Relaxed structures from a DFT study of interstitial H near the interface of Si3N4 on Si(111)

They can include metastable forms and reference structures, such as a clean host or a free molecule. Learned potentials proposed many of the starting structures, and made any amorphous part.

A periodic cell (H26N83Si172, charge -1), relaxed in HSE06:
281
Lattice="11.5491 0 0 0 13.3358 0 -0.9832 0.6514 26.3475" pbc="T T T"
Si 7.407 6.551 0.45
Si 1.581 3.309 0.461
Si 11.141 6.711 0.468
Si 3.579 6.96 0.577
Si 1.777 10.269 0.627
Si 11.07 0.376 0.738
Si 5.256 3.648 0.714
Si 5.702 10.231 0.726
Si 3.671 0.135 0.829
Si 9.32 10.26 0.932
Si 9.31 3.452 1.008
Si 7.463 0.218 1.162
Si 1.629 5.649 1.153
Si 11.33 9.037 1.252
Si 1.542 12.549 1.305
Si 7.477 8.872 1.391
Si 3.49 2.369 1.517
Si 5.423 5.808 1.534
Si 3.664 9.154 1.451
Si 7.241 2.514 1.628
Si 9.304 5.719 1.595
Si 11.276 2.448 1.725
Si 5.532 12.372 1.705
Si 9.377 12.441 1.829
Si 1.668 5.688 3.645
Si 11.329 9.032 3.709
Si 1.638 12.409 3.745
Si 7.452 8.987 3.801
Si 3.635 9.076 3.813
Si 3.558 2.373 3.877
Si 9.35 5.73 3.933
Si 5.507 5.76 3.893
Si 7.384 2.429 3.96
Si 11.299 2.387 4.029
Si 5.528 12.384 4.004
Si 9.425 12.395 4.103
Si 1.694 7.907 4.521
Si 3.562 4.608 4.612
Si 11.315 4.635 4.65
Si 9.406 7.962 4.625
Si 3.55 11.292 4.614
Si 1.669 1.24 4.713
Si 5.484 1.292 4.726
Si 7.415 4.639 4.719
Si 5.518 7.967 4.678
Si 7.453 11.23 4.671
Si 11.361 11.235 4.66
Si 9.328 1.312 4.761
Si 1.693 7.91 6.92
Si -0.256 4.612 7.016
Si 3.586 4.596 7.005
Si 9.383 7.946 6.99
Si 5.513 7.96 7.031
Si -0.225 11.276 7.006
Si 3.581 11.277 6.957
Si 7.428 11.264 7.024
Si 1.679 1.271 7.065
Si 5.509 1.294 7.071
Si 9.336 1.285 7.105
Si 7.441 4.623 7.062
Si 1.687 10.141 7.721
Si 9.374 10.173 7.733
Si 1.653 3.507 7.842
Si -0.233 6.827 7.762
Si 3.6 6.804 7.794
Si 7.436 6.848 7.796
Si 5.49 10.187 7.809
Si -0.258 13.514 7.837
Si 3.603 13.473 7.802
Si 5.527 3.517 7.867
Si 9.358 3.502 7.869
Si 7.404 13.489 7.878
Si 1.687 10.172 10.043
Si 9.361 10.172 10.05
Si -0.231 6.811 10.111
Si 7.415 6.827 10.145
Si 3.627 13.463 10.135
Si 1.645 3.513 10.222
Si 9.346 3.475 10.246
Si 3.624 6.775 10.167
Si 5.491 10.183 10.17
Si -0.253 13.547 10.209
Si 5.567 3.507 10.252
Si 7.398 13.479 10.268
Si -0.248 9.067 10.728
Si 3.608 2.357 10.844
Si 3.555 9.014 10.838
Si 7.446 9.062 10.842
Si 9.354 5.735 10.878
Si 1.692 12.388 10.879
Si 9.375 12.363 10.886
Si 1.682 5.745 11.018
Si -0.278 2.437 11.123
Si 5.546 5.718 11.113
Si 5.467 12.358 11.118
Si 7.445 2.344 11.17
Si -0.277 9.071 13.012
Si 3.603 2.352 13.143
Si 3.471 9.031 13.15
Si 9.35 5.8 13.198
Si 7.395 9.076 13.159
Si 9.383 12.339 13.207
Si 1.671 12.444 13.214
Si 1.77 5.794 13.41
Si 7.47 2.298 13.645
Si -0.296 2.565 13.56
Si 5.592 5.721 13.559
Si 5.394 12.317 13.554
Si 9.362 8.041 13.883
Si -0.198 11.245 13.891
Si 1.668 1.357 14.039
Si 5.431 8.075 13.996
Si 7.445 11.245 14.014
Si 3.637 4.472 14.115
Si 1.524 8.052 14.084
Si -0.263 5.029 14.215
Si 3.385 11.107 14.172
Si 9.538 1.058 14.297
Si 5.313 1.213 14.347
Si 7.635 4.643 14.349
H 7.63 11.044 15.483
N 9.674 8.215 15.599
N 5.375 8.665 15.62
N 0.154 11.216 15.625
N 1.959 1.435 15.744
N 3.523 3.87 15.717
H 7.122 2.12 15.804
N -0.556 5.863 15.826
N 1.03 8.42 15.8
N 2.999 10.434 15.807
N 9.851 13.577 15.852
N 8.092 4.787 16.042
H 9.362 9.103 15.976
N 4.781 1.234 16.073
H 6.118 8.311 16.216
Si 3.337 2.231 16.33
Si -0.43 7.607 16.319
Si 1.328 10.096 16.322
H 1.525 0.775 16.393
Si 4.299 9.549 16.622
H -0.288 3.184 16.694
Si 9.714 4.997 16.657
Si -0.581 12.389 16.657
N 7.171 2.226 16.814
N 10.287 3.386 16.877
Si 8.771 13.363 17.198
Si 7.109 3.918 17.271
Si 4.021 4.371 17.313
N 7.049 12.999 17.251
Si 5.946 1.142 17.378
N 5.63 4.579 17.517
H 3.222 7.613 17.52
H 8.199 7.877 17.541
N 9.669 11.898 17.648
H 3.517 12.389 17.55
H 1.993 5.405 17.692
N 5.226 10.548 17.659
N 0.65 13.045 17.73
N 3.66 8.489 17.792
N 3.238 2.854 17.916
N 10.848 8.146 18.047
N 0.996 10.392 18.02
Si 6.623 11.483 18.011
N 2.929 5.51 18.064
H 0.292 0.526 18.216
N 9.574 5.806 18.17
Si 9.656 2.709 18.311
N 9.417 1.03 18.434
Si 9.282 7.431 18.409
N 7.86 10.339 18.511
N 3.226 12.131 18.486
N 8.179 3.607 18.648
Si 1.562 11.928 18.707
N 5.118 1.422 19.003
H 9.999 5.343 18.964
Si 0.099 9.328 19.04
Si 9.252 11.199 19.119
H 0.137 3.54 19.201
Si 4.46 11.136 19.159
Si 4.433 8.365 19.304
H 7.344 1.075 19.434
N 6.127 8.1 19.363
N 5.894 12.043 19.448
Si 3.727 2.53 19.489
N -0.601 2.904 19.468
Si 7.346 9.24 19.666
Si 3.063 5.56 19.777
Si 8.672 0.66 19.931
H 1.599 1.773 19.98
N 8.473 7.768 19.998
N 10.355 10.144 19.992
Si 5.598 13.562 20.119
Si 7.778 4.165 20.183
N 3.698 7.114 20.155
N 4.049 4.144 20.286
N 6.6 5.409 20.311
N 4.135 9.803 20.259
N 8.606 12.313 20.281
N 1.196 8.991 20.352
N 1.527 11.967 20.439
Si 6.82 7.011 20.479
N 2.415 1.955 20.558
N 1.531 6.081 20.592
H 9.071 7.883 20.822
Si 2.2 7.673 20.855
Si 10.364 3.148 21.046
N 9.265 4.517 20.955
N 9.148 1.816 21.144
N 6.73 3.21 21.195
Si 5.49 4.404 21.232
N 7.215 9.927 21.198
N 4.4 12.955 21.233
Si 1.382 10.487 21.364
N 6.669 0.586 21.463
Si 2.795 12.524 21.617
Si 7.766 11.54 21.682
Si 10.23 10.096 21.771
Si 7.589 1.959 21.944
N 0.32 3.887 21.859
Si 0.666 5.545 21.973
Si 3.779 9.649 22.032
N 6.496 7.37 22.138
Si 1.991 1.915 22.3
N 2.76 10.941 22.322
N 2.731 8.27 22.387
Si 9.417 5.05 22.543
N -0.842 6.207 22.542
Si 6.607 8.991 22.542
N 0.165 10.431 22.505
Si 5.582 13.121 22.484
N 9.143 11.17 22.574
N 9.617 8.705 22.748
N 2.469 13.66 22.81
N 5.178 4.971 22.882
N 6.57 11.869 22.971
N 5.089 9.574 23.065
N 0.464 1.808 23.184
H 2.61 5.499 23.159
N 3.27 2.688 23.327
N 8.043 5.567 23.319
N 1.693 5.903 23.33
N 9.893 3.627 23.424
Si 6.43 6.13 23.387
Si 0.034 3.406 23.541
N 7.726 1.996 23.634
Si 10.478 7.486 23.655
N 5.112 0.651 23.818
Si 1.971 7.56 23.79
Si 8.917 9.938 23.775
Si 3.478 1.048 23.981
Si 4.351 3.861 24.038
N 0.418 8.217 24.132
N 7.3 9.55 24.073
Si 5.963 10.679 24.071
Si 0.196 9.951 24.167
Si 6.346 1.57 24.549
Si 8.973 2.768 24.602
N 5.52 2.977 24.947
N 10.179 10.195 24.894
Si 0.193 1.439 24.956
Si 8.312 5.784 25.003
H 3.873 8.081 24.991
H 2.071 11.139 24.952
N 6.695 6.526 25.138
N 9.659 6.925 25.136
N 0.529 3.348 25.183
N 2.957 7.692 25.187
N 1.164 10.808 25.25
H 4.806 12.238 25.199
H 1.974 13.483 25.208
H 6.173 3.655 25.334
H 3.426 5.664 25.32
H 10.142 11.13 25.283
N 9.96 1.548 25.381
N 3.87 4.758 25.404
N 5.082 11.275 25.388
N 2.909 13.835 25.474
N 8.435 4.137 25.605
H 7.67 13.408 25.628
H 8.149 11.297 25.843
N 6.983 0.774 25.865

A periodic cell (H25N83Si172), relaxed in r2SCAN:
280
Lattice="11.5491 0 0 0 13.3358 0 -0.9832 0.6514 26.3475" pbc="T T T"
Si 1.595 3.369 0.511
Si 7.416 6.514 0.46
Si 11.134 6.704 0.471
Si 3.608 6.934 0.568
Si 1.795 10.213 0.558
Si 5.272 3.617 0.708
Si 5.662 10.186 0.706
Si 11.175 0.303 0.762
Si 3.461 0.141 0.857
Si 9.31 10.214 0.93
Si 9.324 3.401 1.009
Si 7.468 0.182 1.146
Si 1.633 5.686 1.167
Si 11.329 9.019 1.261
Si 7.455 8.854 1.396
Si 3.647 9.113 1.438
Si 3.48 2.377 1.54
Si 5.431 5.773 1.54
Si 1.519 12.369 1.53
Si 7.247 2.475 1.613
Si 9.315 5.677 1.596
Si 5.46 12.378 1.562
Si 11.296 2.408 1.727
Si 9.395 12.396 1.814
Si 1.662 5.686 3.657
Si 11.309 9.007 3.714
Si 3.621 9.046 3.8
Si 7.435 8.971 3.798
Si 3.551 2.366 3.9
Si 5.503 5.745 3.898
Si 9.343 5.714 3.934
Si 1.611 12.39 3.892
Si 5.474 12.396 3.904
Si 7.376 2.416 3.951
Si 11.293 2.378 4.035
Si 9.41 12.383 4.093
Si 1.679 7.901 4.533
Si 3.555 4.606 4.62
Si 9.388 7.948 4.63
Si 7.409 11.235 4.613
Si 3.556 11.257 4.617
Si 5.477 1.277 4.715
Si 7.409 4.623 4.719
Si 11.308 4.628 4.653
Si 5.505 7.953 4.681
Si 11.313 11.195 4.697
Si 1.658 1.253 4.753
Si 9.318 1.298 4.757
Si 1.684 7.901 6.928
Si 3.579 4.59 7.013
Si 11.286 4.605 7.02
Si 5.505 7.949 7.033
Si 9.368 7.935 6.992
Si -0.245 11.263 7.034
Si 3.581 11.268 6.96
Si 7.402 11.269 6.986
Si 1.671 1.27 7.097
Si 5.502 1.282 7.064
Si 9.328 1.279 7.104
Si 7.435 4.613 7.061
Si 1.68 10.134 7.721
Si 9.341 10.167 7.722
Si -0.244 6.822 7.763
Si 3.593 6.799 7.799
Si 7.426 6.837 7.8
Si 5.486 10.178 7.808
Si -0.272 13.507 7.846
Si 3.6 13.463 7.805
Si 1.645 3.508 7.854
Si 5.522 3.507 7.863
Si 9.351 3.495 7.87
Si 7.396 13.482 7.873
Si 1.684 10.17 10.043
Si 9.344 10.172 10.043
Si -0.237 6.81 10.11
Si 7.411 6.823 10.147
Si 3.625 13.457 10.138
Si 1.64 3.514 10.23
Si 9.341 3.473 10.247
Si 3.621 6.775 10.17
Si 5.489 10.181 10.17
Si -0.262 13.544 10.217
Si 5.562 3.504 10.25
Si 7.393 13.478 10.267
Si -0.258 9.069 10.718
Si 3.604 2.354 10.836
Si 3.552 9.014 10.839
Si 7.439 9.059 10.846
Si 9.35 5.733 10.879
Si 1.686 12.387 10.879
Si 9.365 12.36 10.888
Si 1.678 5.749 11.015
Si -0.284 2.436 11.122
Si 5.544 5.716 11.113
Si 5.467 12.355 11.122
Si 7.44 2.344 11.171
Si -0.278 9.076 13.005
Si 3.603 2.349 13.131
Si 9.355 5.804 13.198
Si 3.475 9.04 13.151
Si 7.397 9.078 13.164
Si 9.378 12.34 13.21
Si 1.67 12.448 13.214
Si 1.775 5.802 13.403
Si -0.299 2.568 13.556
Si 5.594 5.73 13.56
Si 5.4 12.315 13.562
Si 7.468 2.306 13.65
Si 9.364 8.046 13.882
Si -0.201 11.248 13.887
Si 1.662 1.362 14.03
Si 5.433 8.085 14.002
Si 7.448 11.243 14.031
Si 3.642 4.478 14.092
Si 1.528 8.058 14.078
Si -0.252 5.033 14.207
Si 3.386 11.119 14.174
Si 9.535 1.063 14.295
Si 5.314 1.212 14.339
Si 7.636 4.657 14.351
H 7.634 11.037 15.501
N 9.68 8.223 15.6
N 5.386 8.69 15.625
N 0.148 11.217 15.627
N 1.949 1.452 15.74
N 3.529 3.88 15.697
H 7.11 2.152 15.799
N -0.54 5.871 15.825
N 1.039 8.427 15.801
N 3.001 10.451 15.815
N 9.852 13.587 15.857
H 9.364 9.112 15.977
N 4.775 1.235 16.072
N 8.096 4.813 16.05
H 6.141 8.348 16.218
Si 3.336 2.242 16.317
Si -0.422 7.615 16.319
Si 1.33 10.104 16.324
H 1.531 0.774 16.383
Si 9.726 5.008 16.646
Si 4.305 9.57 16.626
H -0.296 3.166 16.658
Si -0.58 12.396 16.655
N 7.16 2.252 16.812
N 10.285 3.387 16.859
Si 8.773 13.364 17.199
Si 7.107 3.942 17.274
Si 4.024 4.395 17.284
N 7.051 13.016 17.264
Si 5.947 1.154 17.371
N 5.63 4.614 17.52
H 3.226 7.631 17.509
H 8.193 7.841 17.544
H 3.521 12.434 17.573
H 1.99 5.424 17.681
N 5.227 10.573 17.666
N 9.677 11.909 17.665
N 0.656 13.058 17.719
N 3.662 8.505 17.793
N 3.248 2.873 17.897
N 2.93 5.526 18.048
N 0.998 10.399 18.023
Si 6.62 11.505 18.03
N 10.848 8.154 18.053
H 0.312 0.553 18.196
N 9.597 5.801 18.174
Si 9.655 2.716 18.292
N 9.4 1.042 18.437
Si 9.287 7.427 18.413
N 7.858 10.36 18.528
N 3.224 12.159 18.505
N 8.181 3.611 18.653
Si 1.556 11.938 18.703
H 10.17 5.395 18.906
N 5.134 1.44 19.013
Si 0.095 9.338 19.046
Si 9.255 11.211 19.138
H 0.163 3.524 19.17
Si 4.46 11.153 19.166
Si 4.443 8.373 19.3
N -0.584 2.899 19.444
N 6.136 8.109 19.363
H 7.347 1.078 19.542
Si 3.756 2.552 19.455
N 5.89 12.071 19.473
Si 7.349 9.253 19.675
Si 3.077 5.574 19.758
Si 8.704 0.664 19.945
H 1.615 1.767 19.901
N 8.485 7.778 20.004
N 10.355 10.157 20.01
Si 7.806 4.187 20.183
N 3.713 7.12 20.154
Si 5.589 13.588 20.158
N 4.064 4.152 20.282
N 6.614 5.416 20.292
N 4.142 9.812 20.256
N 8.6 12.327 20.31
N 1.191 9 20.36
N 1.492 11.977 20.432
N 2.417 1.982 20.491
Si 6.833 7.017 20.472
N 1.531 6.1 20.559
Si 2.208 7.689 20.843
H 9.084 7.893 20.831
Si 10.381 3.153 21.016
N 9.3 4.524 20.957
N 9.179 1.814 21.165
N 6.781 3.242 21.232
Si 5.512 4.412 21.221
N 7.199 9.934 21.211
N 4.371 12.978 21.255
Si 1.359 10.498 21.38
N 6.575 0.658 21.559
Si 2.766 12.515 21.586
Si 7.756 11.539 21.71
N 0.378 3.893 21.824
Si 10.236 10.104 21.797
Si 0.689 5.574 21.942
Si 7.61 1.962 21.967
Si 3.775 9.658 22.031
N 6.517 7.356 22.142
Si 1.997 1.976 22.197
N 2.758 10.952 22.302
N 2.742 8.267 22.382
Si 9.436 5.062 22.543
Si 6.601 8.978 22.546
N 0.16 10.453 22.533
Si 5.503 13.125 22.55
N -0.815 6.209 22.554
N 9.129 11.165 22.599
N 9.618 8.692 22.745
N 2.4 13.687 22.736
N 5.18 4.982 22.87
N 6.544 11.892 23.004
H 2.632 5.53 23.142
N 5.082 9.562 23.066
N 0.522 1.872 23.192
N 3.263 2.703 23.295
N 8.052 5.521 23.324
N 1.701 5.906 23.321
N 9.951 3.64 23.439
Si 6.45 6.121 23.392
Si 0.093 3.507 23.513
N 7.792 1.925 23.666
Si 10.517 7.513 23.667
Si 1.981 7.584 23.795
Si 8.916 9.915 23.789
Si 3.324 1.073 23.941
Si 4.373 3.87 24.013
N 4.962 13.909 23.982
N 7.294 9.529 24.075
Si 5.958 10.655 24.075
N 0.447 8.264 24.159
Si 0.252 10.053 24.242
Si 6.345 1.53 24.556
Si 9.081 2.697 24.594
Si 0.444 1.661 24.888
N 5.567 2.975 24.878
N 10.165 10.164 24.907
Si 8.35 5.731 25.007
H 3.905 8.065 24.986
N 9.685 6.892 25.132
N 0.655 3.403 25.185
H 6.244 3.652 25.232
N 6.72 6.464 25.155
N 2.993 7.659 25.18
H 4.923 12.243 25.215
H 1.852 13.071 25.168
H 3.427 5.631 25.318
N 1.16 11.005 25.255
H 10.099 11.078 25.336
N 2.075 0.75 25.35
N 10.271 1.452 25.363
N 3.871 4.722 25.397
N 5.097 11.255 25.393
N 8.513 4.055 25.605
H 7.639 13.315 25.6
H 8.122 11.272 25.848
N 7.045 0.759 25.858
